Compound  Symmetry  Case  Theory  Remark  Result
hydroxylated (-111) surface of monoclinic HfO2 with 2.3 terminal and 2.3 bridging OH groups per nm²  -  surface Hf atom (bonded to 6 O, and to O of the adsorbate; 1.9 Å below the adsorbate-free surface's top heavy atom) beside the adsorbed product of the step O-W(NtBu)2(NMe2)* + H2O → O-W(NtBu)2(OH)* + HNMe2 (earlier: W(NtBu)2(NMe2)2 binds at O-H and loses NMe2 as HNMe2), 0.76 nm⁻² coverage  PBEsol ΔSCF on r2SCAN+rVV10 geometries  its lab check passed, but had no case like this; the product may have lower forms; less sure for a transition metal in a compound  Hf 4f7/2 CLS relative to the substrate component -0.06 eV
oxygen vacancy (V_O) close to the interface between amorphous ZrO2 and amorphous Al2O3  -  d = 5.2 Å from interface 1 into a-Al2O3, local coordination 3 × Al  HISS  one site in one model; a metastable level in HSE06; a nearby site is lower; a lower state of another sort isn't counted; a lower structure may be missing; the same calculation in HSE06 missed its lab check  ε(+2/+1) − E_VBM, a-ZrO2 3.42 eV
AlAs  F-43m  substitutional As on the Al site at the As-core 90° Shockley partial, Burgers vector 1/6⟨112⟩, line along ⟨110⟩, glide plane (111), core structure: glide set, with the double-period reconstruction, one defect per 16.1 Å of line  r2SCAN meta-GGA  this method missed its lab check in Si  binding energy to the dislocation (positive = attractive) for a mid-gap Fermi level, charge state 0 at the core and +1 in the bulk 1.02 eV; defect–dislocation interaction energy at defect charge q = 0, with attraction counted as positive 0.98 eV
the reaction CH2CNHCH2* → CH2CNHCH* + H* on Ni(111)  -  -  rev-vdW-DF2  not checked against measurements  reaction energy with each species adsorbed separately -0.09 eV
Mo(110), with half a layer of O in threefold hollows (2×1)  -  C atom (in C2H6N; bonded to 3 H and N; one of 2 alike) of reacted HfCp(NMe2)3 (split into C9H17HfN2 (on Mo and O) and C2H6N (on Mo)), coverage 0.89 per nm²  RPBE ΔSCF on r2SCAN+rVV10 geometries  not checked against measurements; other products may be lower  C 1s CLS (ref.: C bonded to 3 H and N in HfCp(NMe2)3 gas, WF of adsorbate-free surface added) -0.54 eV
Al(CH3)2Cl_ads on rhodium (100)  -  -  detailed balance with unit sticking on optB88-vdW//rev-vdW-DF2  the same calculation in rev-vdW-DF2 missed its lab check on binding energies; some starts fell apart, so it may be short-lived  log10(k_d/s⁻¹) for desorption at 200 °C -4.3; log10(k_d/s⁻¹) for desorption at 300 °C -0.4; log10(k_d/s⁻¹) for desorption at 400 °C 2.3
Si at the interface of a Σ13 (431)[-111] symmetric tilt bicrystal of fcc Cu  -  solute in place of Cu, solute density per area 3.07 nm⁻²  LAK + Landauer transport  the same calculation in r2SCAN missed its lab check on pure metals' clean boundaries; may not be converged  segregation-induced change in GB specific resistance 0.17 fΩ m²; resistance–area product (RA) 0.317 fΩ m²; mean electron reflection probability 26.8 %; G/A (Landauer) 0.8444 ×10¹⁵ S/m²
β-Si3N4(0001) with NH2 at 6.0 × 10¹⁴ cm⁻² and NH at 6.0 × 10¹⁴ cm⁻²  -  reaction N-H* + GeF4 → N-GeF3* + HF (first ligand exchange), calculated in a cell of 1.50 square nanometers  HSE06-D3(BJ)//r2SCAN+rVV10  -  post-reaction slab LUMO (vs. vacuum, any volatile product removed) -1.29 eV